Q: What does LDA give for NbMnFeSn in F-43m?
A: The enthalpy of formation is -0.16 eV/atom.

Q: What does LDA give for TaW2Mo in Immm (at 16 GPa)?
A: The calculated band gap is 0.00 eV.

Q: What does r²SCAN give for orthorhombic beryllium silicon nitride in Pna21 (+1.6% (001) biaxial strain)?
A: The length of lattice vector a is 5.050 Å, the cell parameter along the b axis is 5.833 Å, the cell parameter along the c axis is 4.651 Å, the calculated density is 3.156 g/cm^3, the nearest-neighbor distance averaged over all atoms is 1.755 Å and the shortest Be–neighbor distance in the first coordination shell is 1.769 Å.
Measurements on BeSiN2 (Pna21) find a = 2.869, c = 4.668 Å (mean value; basic cell, superstructure ignored, on the paper's own axes). Measurements on unstrained BeSiN2 (Pna21) find a density of 3.24 g/cm³ (298 K, X-ray).

Q: What does HSE06+D3 give for zirconium trisulfide in P21/m (under uniaxial strain of -1% in the [100] direction)?
A: The average volume per atom is 20.9 Å3/atom.

Task: estimate the LDA result for LaY2InN in P4/mmm.
Answer: average volume per atom 22.5 Å3/atom

Task: estimate the HLE17 result for In2Ga2TeSeS2 in Cm.
Answer: effective mass of electrons 0.21 m0

Q: What does r²SCAN give for gittinsite (CaZrSi2O7)?
A: The calculated band gap is 5.36 eV.

Task: estimate the r²SCAN result for Ca2Ni4B4ON in Cmmm.
Answer: calculated density 5.150 g/cm^3, nearest-neighbor distance averaged over all atoms 1.823 Å, length of lattice vector a 4.902 Å, cell parameter along the b axis 10.42 Å, cell parameter along the c axis 4.900 Å and average distance from the Ni site to its 4 nearest neighbors 2.076 Å